Calculated properties

| Formula | Symmetry | System | Functional | Remark | Mean in-plane stress, positive in tension [GPa] |
|---|---|---|---|---|---|
| SiO$_{2}$ | C2, No. 5 | biaxially strained by +1.5% in the (001) plane, cell otherwise fixed | PBE | - | 2.148 |
| Ba$_{2}$SnTiO$_{6}$ | P4/mmm, No. 123 | biaxially strained by -3% in the (001) plane, cell otherwise fixed | PBE | - | -12.65 |
| ordered Si$_{0.5}$Ge$_{0.5}$ | Cm, No. 8 | +3.6% (001) biaxial strain | PBEsol | - | 5.312 |
| AlTaO4 | Pbcn | -3% biaxial strain in the (100) plane, other dimensions held | PBE | - | -18.64 |
| In2SbBi | P4mm | -1.2% biaxial strain in the (110) plane | PBE+D3(BJ) | - | -0.832 |
| Ga$_{2}$AlAs$_{3}$ | P$\bar{4}$m2, No. 115 | +4.5% (110) biaxial strain | PBEsol | - | 4.270 |
| InScO3 | C2/m | +3% biaxial strain in the (010) plane, other dimensions held | PBE | - | 8.752 |
| NaCuO | I4/mmm, No. 139 | -1.2% (001) biaxial strain | PBE | doubtful | -1.444 |
| CrAlB$_{3}$ | Cm, No. 8 | biaxially strained by -3% in the (001) plane, cell otherwise fixed | PBEsol | - | -19.81 |
| Pd2NdSi2 | I4/mmm | biaxially strained by +2.4% in the (001) plane, cell otherwise fixed | PBEsol | - | 5.871 |
| SnSi$_{2}$CGe$_{2}$ | I$\bar{4}$m2, No. 119 | +0.8% (001) biaxial strain | PBEsol | - | 0.602 |
| KLaNBr | R3m, No. 160 | +0.8% (11$\bar{2}$0) biaxial strain | PBEsol | - | 0.614 |